Simulation summary

ZrTiPd [#107], (100) face, thickness t = 7.9 Å by DFT (PBEsol) -> γ_surf 2.15 J m⁻²
Al3PAs2 [#6], neutral Va_As center (site 3 of 4), 48 atoms per supercell, pure elements as reference by DFT (PBEsol) -> formation energy 3.90 eV
ZnO [#156], Ag_Zn center (site 6 of 6), 16.7% Ag-doped by revTPSS -> net μ_spin per cell 1 Bohr magnetons, largest atomic spin magnetic moment 0.476 Bohr magnetons
Sr4CaO5 [#87], (110) face, thickness t = 22.6 Å by r2SCAN+D4 -> γ_surf 1.09 J m⁻²
Mn4Al3 [#139], (001) face, thickness t = 10.4 Å by DFT (r2SCAN) -> γ_surf 1.31 J m⁻²
YbNiAl [#189], (10-10) face, thickness t = 11.4 Å by HSEsol -> computed VBM–CBM gap 0.00 eV
Sr2N2Cl [#15], (010) face, thickness t = 4.1 Å by DFT (LDA) (remark: doubtful: it includes the strain energy of another functional's geometry) -> γ_surf 0.92 J m⁻²
Ba5AuAg4 [#123], (110) face, thickness t = 11.3 Å by DFT (r2SCAN) -> mean nearest-neighbor separation 3.349 Å, film thickness t from the outermost nuclear positions 8.962 Å, minimum interatomic distance 3.283 Å
orthorhombic BeSiN2 [Pna21], Re substituting for Si, 1 in 8 by hybrid DFT (HSE06) (remark: doubtful: two programs disagree under PBEsol) -> energy of substitution 6.67 eV
Ti3GeN [#63], neutral Va_Ti center (14-fold site), 30 atoms per supercell, pure elements as reference by DFT (PBEsol) -> formation energy 3.40 eV
Sc2SbTe [#166], neutral Te_Sc center, 28 atoms per supercell, pure elements as reference by DFT (PBEsol) -> formation energy 3.22 eV
A15 V3Pt [#223], Co_Pt center, 1/8 substitution by DFT (LDA) (remark: doubtful: it includes the strain energy of another functional's geometry) -> energy of substitution 0.90 eV
Sr2Pd2CuGe3 [#6] by hybrid DFT (HSE06) -> N(E) within ~0.4 eV of EF 0.392 states/eV per atom
FrLiPo [#129], (100) face, thickness t = 15.4 Å by hybrid DFT (HSE06) -> ionisation energy 4.04 eV
Pt8Pd [I4/mmm], (110) surface, 5.9 Å film by DFT (PBEsol) -> E_vac − EF 5.77 eV
Sc3In3Ga2N8 [#10] by hybrid DFT (HSE06) -> computed largest Eg near the Fermi energy 2.478 eV, computed ε(lowest unoccupied) − ε(highest occupied) 2.478 eV